Task: estimate the LAK on r2SCAN geometries result for an O atom (bonded to 3 In and 1 Zn; 3.48 Å from the defect) at an O vacancy (charge +2; the missing O was bonded to 1 In and 2 Zn; nearest metals Zn at 2.0 Å, In at 2.0 Å, Zn at 2.1 Å, Ga at 3.5 Å and In at 3.7 Å) in amorphous oxide with a metal composition of In:Ga:Zn = 1:2:1 (remark: such values missed their lab check; a learned potential made the glass; includes a lasting rearrangement of the glass; the sign means little, as η is near 1).
Answer: ¹⁷O C_Q -2.61 MHz

Task: estimate the LAK on r2SCAN geometries result for an O atom (neighbours Ga at 1.85 Å (which has 4 O), Ga at 1.88 Å (4 O), Ga at 1.97 Å (4 O); 2.48 Å from the defect) at an O vacancy (charge +2; the missing O was bonded to 4 Ga; nearest metals Ga at 2.1 Å, Ga at 2.3 Å, Ga at 2.4 Å, Ga at 2.7 Å and Ga at 3.1 Å) in amorphous In-Ga oxide (In:Ga = 1:5) (remark: such values missed their lab check; a learned potential made the glass; includes a lasting rearrangement of the glass).
Answer: ¹⁷O C_Q 6.38 MHz and EFG asymmetry parameter η 0.24

Task: estimate the HSE06 on r2SCAN geometries result for an O atom (bonded to 2 Ga and 1 Zn; 2.67 Å from the defect) at interstitial H (charge -1; as a hydroxyl; nearest metals Ga at 2.4 Å, Ga at 2.6 Å, Zn at 2.6 Å, Zn at 2.8 Å and Zn at 3.0 Å) in amorphous gallium-zinc oxide (1:2 Ga:Zn) (remark: such values missed their lab check; a learned potential made the glass; metals trap two of the electrons, and in HSE06 such forms are almost never as stable as charge +1; the sign means little, as η is near 1).
Answer: ¹⁷O C_Q 5.11 MHz

Task: estimate the HSE06 on r2SCAN geometries result for an O atom (bonded to 4 In; 2.23 Å from the defect) at interstitial H (charge -1; as H on metal; nearest metals Ga at 1.5 Å, In at 2.0 Å, In at 2.8 Å, Ga at 3.1 Å and In at 3.5 Å) in amorphous indium-gallium oxide (1:1 In:Ga) (remark: such values missed their lab check; a learned potential made the glass; usually not the lowest form at this charge).
Answer: ¹⁷O C_Q 2.17 MHz

Q: What does LAK on r2SCAN geometries give for an O atom (bonded to 1 In, 1 Ga and 1 Zn; to 1 In, 1 Ga and 2 Zn without the defect; 2.65 Å from the defect) at two interstitial H from a split H2 (charge 0; as one H on metal and a hydroxyl; the metals nearest to either H are Zn at 1.6 Å, Zn at 1.9 Å, Ga at 2.3 Å, Zn at 2.5 Å and In at 2.7 Å) in amorphous oxide with a metal composition of In:Ga:Zn = 3:1:2 (remark: such values missed their lab check; a learned potential made the glass; includes a lasting rearrangement of the glass)?
A: The ¹⁷O C_Q is 4.91 MHz.

Q: What does HSE06 on r2SCAN geometries give for an O atom (bonded to 1 In and 3 Zn; 3.99 Å from the defect) at interstitial H (charge -1; as H on metal; nearest metals Zn at 1.7 Å, Zn at 1.7 Å, Zn at 2.9 Å, Zn at 3.1 Å and Zn at 3.2 Å) in amorphous indium-zinc oxide (1:5 In:Zn) (remark: such values missed their lab check; a learned potential made the glass; usually not the lowest form at this charge)?
A: The ¹⁷O C_Q is 3.32 MHz.

Task: estimate the r2SCAN with semicore states result for an O atom (bonded to 2 In and 2 Zn at 1.95 to 2.31 Å) in amorphous indium-zinc oxide (1:2 In:Zn) (sample 3, generated by quenching, no defect introduced) (remark: such values missed their lab check; a learned potential made the glass).
Answer: ¹⁷O C_Q 2.53 MHz

Task: estimate the r2SCAN result for an O atom (bonded to 2 In and 1 Ga; 3.58 Å from the defect) at interstitial H (charge +1; as a hydroxyl; nearest metals Ga at 2.4 Å, In at 2.6 Å, Zn at 2.7 Å, Ga at 2.9 Å and Zn at 3.4 Å) in InGaZnO4 in a low-density amorphous state at 5.24 g/cm³ (remark: such values missed their lab check; a learned potential made the glass).
Answer: ¹⁷O C_Q 5.54 MHz and EFG asymmetry parameter η 0.59

Task: estimate the LAK on r2SCAN geometries result for an O atom (bonded to 2 In and 2 Zn at 2.04 to 2.31 Å) in amorphous indium-zinc oxide (2:1 In:Zn) (sample 7, generated by quenching, no defect introduced) (remark: such values missed their lab check; a learned potential made the glass).
Answer: ¹⁷O C_Q -2.76 MHz

Task: estimate the LAK on r2SCAN geometries result for an O atom (bonded to 3 In and 1 Ga at 2.01 to 2.28 Å) in amorphous indium-gallium oxide (3:1 In:Ga) (sample 5, generated by quenching, no defect introduced) (remark: such values missed their lab check; a learned potential made the glass).
Answer: ¹⁷O C_Q 2.41 MHz

Task: estimate the HSE06 on r2SCAN geometries result for an O atom (bonded to 1 Ga and 2 Zn; 3.00 Å from the defect) at interstitial H (charge -1; as H on metal; nearest metals Zn at 1.6 Å, Zn at 1.7 Å, Zn at 2.7 Å, Zn at 2.9 Å and Zn at 3.0 Å) in amorphous gallium-zinc oxide (1:5 Ga:Zn) (remark: such values missed their lab check; a learned potential made the glass; usually not the lowest form at this charge; includes a lasting rearrangement of the glass).
Answer: ¹⁷O C_Q 5.84 MHz

Q: What does HSE06 on r2SCAN geometries give for an O atom (bonded to 3 Ga; 3.89 Å from the defect) at an O vacancy holding one H (charge +1; as H on metal; the missing O was bonded to 3 Ga; nearest metals Ga at 2.0 Å, Ga at 2.0 Å, Ga at 2.2 Å, Ga at 3.1 Å and Ga at 3.3 Å) in amorphous Ga2O3 (remark: such values missed their lab check; a learned potential made the glass)?
A: The ¹⁷O C_Q is 6.63 MHz.

Q: What does HSE06 on r2SCAN geometries give for an O atom (bonded to 1 In and 3 Ga; 3.56 Å from the defect) at an O vacancy holding one H (charge -1; as H on metal; the missing O was bonded to 3 In and 1 Ga; nearest metals Ga at 1.8 Å, In at 2.2 Å, In at 2.4 Å, In at 2.7 Å and Ga at 2.8 Å) in amorphous indium-gallium oxide (1:2 In:Ga) (remark: such values missed their lab check; a learned potential made the glass; metals trap two of the electrons, and in HSE06 such forms are almost never as stable as charge +1; includes a lasting rearrangement of the glass)?
A: The ¹⁷O C_Q is -3.15 MHz.

Task: estimate the r2SCAN with semicore states result for an O atom (bonded to 1 In and 2 Ga at 1.84 to 2.23 Å) in amorphous oxide with a metal composition of In:Ga:Zn = 2:3:1 (sample 6, generated by quenching, no defect introduced) (remark: such values missed their lab check; a learned potential made the glass).
Answer: ¹⁷O C_Q 5.49 MHz

Q: What does HSE06 on r2SCAN geometries give for an O atom (bonded to 1 Ga and 3 Zn; 3.08 Å from the defect) at interstitial H (charge -1; as a hydroxyl; nearest metals Ga at 2.3 Å, Zn at 2.4 Å, Zn at 2.6 Å, Zn at 2.7 Å and Zn at 2.9 Å) in amorphous gallium-zinc oxide (1:1 Ga:Zn) (remark: such values missed their lab check; a learned potential made the glass; metals trap two of the electrons; the sign means little, as η is near 1)?
A: The ¹⁷O C_Q is 1.73 MHz.

Q: What does r2SCAN with semicore states give for an O atom (bonded to 3 In and 1 Zn at 1.98 to 2.25 Å) in amorphous In-Zn oxide (In:Zn = 5:1) (defect-free, quenched sample 7) (remark: such values missed their lab check; a learned potential made the glass)?
A: The ¹⁷O C_Q is 1.78 MHz.

Q: What does LAK on r2SCAN geometries give for an O atom (bonded to 3 Ga and 1 Zn; 3.33 Å from the defect) at an O vacancy holding one H (charge -1; as H on metal; the missing O was bonded to 2 Ga; nearest metals Ga at 1.9 Å, Ga at 2.3 Å, Zn at 2.6 Å, Ga at 2.9 Å and Zn at 3.0 Å) in amorphous oxide with a metal composition of In:Ga:Zn = 1:4:1 (remark: such values missed their lab check; a learned potential made the glass; metals trap two of the electrons, and in HSE06 such forms are almost never as stable as charge +1)?
A: The ¹⁷O C_Q is -4.14 MHz.

Task: estimate the HSE06 on r2SCAN geometries result for an O atom (bonded to 3 In and 1 Ga; 3.06 Å from the defect) at interstitial H (charge +1; as a hydroxyl; nearest metals Ga at 2.4 Å, Zn at 2.6 Å, Zn at 2.7 Å, In at 2.7 Å and Ga at 3.0 Å) in amorphous oxide with a metal composition of In:Ga:Zn = 2:1:3 (remark: such values missed their lab check; a learned potential made the glass).
Answer: ¹⁷O C_Q 3.70 MHz

Task: estimate the r2SCAN result for an O atom (bonded to 1 Ga and 3 Zn; 2.44 Å from the defect) at an O vacancy holding one H (charge +1; as H on metal; the missing O was bonded to 2 Ga and 1 Zn; nearest metals Ga at 1.7 Å, Zn at 2.0 Å, Ga at 2.5 Å, Zn at 2.9 Å and Ga at 3.1 Å) in amorphous gallium-zinc oxide (2:1 Ga:Zn) (remark: such values missed their lab check; a learned potential made the glass; includes a lasting rearrangement of the glass).
Answer: ¹⁷O C_Q 3.44 MHz and EFG asymmetry parameter η 0.66

Task: estimate the HSE06 on r2SCAN geometries result for an O atom (bonded to 3 Ga; 2.62 Å from the defect) at an O vacancy holding two H (charge 0; as two H on metals; the missing O was bonded to 2 In and 1 Ga; nearest metals Ga at 2.0 Å, In at 2.0 Å, In at 2.2 Å, Ga at 3.2 Å and Ga at 3.4 Å) in amorphous In-Ga-Zn oxide (In:Ga:Zn = 3:2:1) (remark: such values missed their lab check; a learned potential made the glass).
Answer: ¹⁷O C_Q 4.56 MHz

Task: estimate the r2SCAN result for an O atom (bonded to 3 In and 1 Ga; 3.76 Å from the defect) at interstitial H (charge -1; as H on metal; nearest metals In at 1.8 Å, In at 2.0 Å, Ga at 3.2 Å, Zn at 3.3 Å and Ga at 3.5 Å) in amorphous In-Ga-Zn oxide (In:Ga:Zn = 3:1:1) (remark: such values missed their lab check; a learned potential made the glass; usually not the lowest form at this charge).
Answer: ¹⁷O C_Q -2.51 MHz and EFG asymmetry parameter η 0.76

Task: estimate the r2SCAN result for an O atom (bonded to 3 In; 3.10 Å from the defect) at an O vacancy holding one H (charge +1; as H on metal; the missing O was bonded to 1 In and 2 Ga; nearest metals Ga at 1.9 Å, Ga at 2.5 Å, In at 2.6 Å, In at 2.9 Å and Ga at 3.6 Å) in amorphous indium-gallium oxide (2:1 In:Ga) (remark: such values missed their lab check; a learned potential made the glass).
Answer: ¹⁷O C_Q 5.60 MHz and EFG asymmetry parameter η 0.75

Q: What does LAK on r2SCAN geometries give for an O atom (bonded to 3 Ga; 3.45 Å from the defect) at an O vacancy holding one H (charge -1; as H on metal; the missing O was bonded to 2 Ga and 1 Zn; nearest metals Ga at 1.4 Å, Ga at 1.8 Å, Zn at 2.8 Å, Ga at 3.2 Å and Ga at 3.3 Å) in amorphous gallium-zinc oxide (5:1 Ga:Zn) (remark: such values missed their lab check; a learned potential made the glass; metals trap two of the electrons)?
A: The ¹⁷O C_Q is 4.92 MHz.

Q: What does r2SCAN with semicore states give for an O atom (bonded to 3 In at 2.06 to 2.13 Å) in In2O3 in the amorphous state (sample 6, generated by quenching, no defect introduced) (remark: such values missed their lab check; a learned potential made the glass)?
A: The ¹⁷O C_Q is 3.28 MHz.

Q: What does HSE06 on r2SCAN geometries give for an O atom (bonded to 2 In and 1 Ga; 3.01 Å from the defect) at an O vacancy holding one H (charge +1; as H on metal; the missing O was bonded to 3 In and 1 Zn; nearest metals In at 2.2 Å, In at 2.3 Å, Zn at 2.5 Å, In at 2.6 Å and Ga at 3.3 Å) in amorphous oxide with a metal composition of In:Ga:Zn = 4:1:1 (remark: such values missed their lab check; a learned potential made the glass)?
A: The ¹⁷O C_Q is 5.05 MHz.

Q: What does HSE06 on r2SCAN geometries give for an O atom (bonded to 1 In and 3 Zn; 3.43 Å from the defect) at an O vacancy (charge 0; the missing O was bonded to 1 In, 1 Ga and 2 Zn; nearest metals In at 1.6 Å, Ga at 1.9 Å, Zn at 2.1 Å, Zn at 2.1 Å and Zn at 3.5 Å) in amorphous In-Ga-Zn oxide (In:Ga:Zn = 1:3:6) (remark: such values missed their lab check; a learned potential made the glass)?
A: The ¹⁷O C_Q is 2.02 MHz.